Task: estimate the optB86b-vdW on r2SCAN geometries result for a Cu_Ru center in ruthenium monosilicide (Pm-3m, #221) (rich limits set by the pure elements or spontaneous vacancies, ignoring other compounds) (remark: not checked against measurements).
Answer: solution energy of Cu under Ru-rich conditions, relative to bulk Cu 1.87 eV and solution energy of Cu under Si-rich conditions, relative to bulk Cu 1.27 eV